First-principles data

Formula; Space group; Method; Atomic volume [Å^3/atom]
Sn2MgO3; P4/nmm; rev-vdW-DF2; 18
monoclinic Ga₃P₂As; Cc, No. 9; PET-OMat-S (machine-learned potential); 22